Computed values

r²SCAN shifted to the HSE06 gap run on Rb2LaGdO4 (rubidium lanthanum gadolinium oxide) (P-3m1) finished: lowest photon energy with direct absorption coefficient α_dir ≥ 1 μm⁻¹ = 5.14 eV, calculated onset energy in excess of the band gap Eg = 0.14 eV, lowest photon energy with direct absorption coefficient α_dir ≥ 10 μm⁻¹ = 5.46 eV, α at 589 nm (direct transitions only) = 0.00 per μm, ideal PCE at 0.5 μm absorber thickness (direct transitions only) = 0.0 %
r²SCAN+U+rVV10 shifted to the HSE06 gap run on MgMnCl4 (R-3m) finished: lowest photon energy with direct absorption coefficient α_dir ≥ 1 μm⁻¹ = 6.16 eV, calculated onset energy in excess of the band gap Eg = 1.58 eV, lowest photon energy with direct absorption coefficient α_dir ≥ 10 μm⁻¹ = 6.58 eV, α at 589 nm (direct transitions only) = 0.00 per μm, ideal PCE at 0.5 μm absorber thickness (direct transitions only) = 0.0 %